Calculated properties

With r²SCAN-D4//ωB97X-D3(BJ), we obtain for gaseous RuO(HCOO)F3 an E(triplet) − E(singlet) of 17.3 kJ/mol.